{"formula": "TiOsTe", "sg": "F4̄3m", "xc": "PBE", "Voigt–Reuss–Hill shear modulus [GPa]": 60.45, "VRH Young's modulus [GPa]": 161.0, "elastic modulus C11 [GPa]": 238.7, "elastic modulus C12 [GPa]": 120.2, "elastic modulus C44 [GPa]": 61.29}
{"formula": "ordered GaTe₀.₃₇₅Se₀.₃₇₅S₀.₂₅", "sg": "Pm", "xc": "HSE06@PBE", "theoretical energy gap [eV]": 1.1}
{"formula": "ordered In₀.₇₅Ga₀.₂₅N", "sg": "P6₃mc", "xc": "revPBE", "theoretical min. direct gap [eV]": 0.285}
{"formula": "EuPtGe₃", "sg": "I4mm", "xc": "PBEsol", "largest local magnetic moment (spin contribution) [μ_B]": 6.512}